DFT results

chalcopyrite ZnGeP2 (I-42d) was studied in the Bethe-Salpeter equation for an X-ray absorption spectrum (on r2SCAN's bands), where its X-ray absorption cross section at the first maximum of the phosphorus K edge from the Bethe–Salpeter equation equals 0.29 Mb.
Within the Bethe-Salpeter equation for an X-ray absorption spectrum (on r2SCAN's bands), Ca3AsP2 (P-62m) is found to have a X-ray absorption cross section at the first maximum of the phosphorus K edge from the Bethe–Salpeter equation of 0.22 Mb.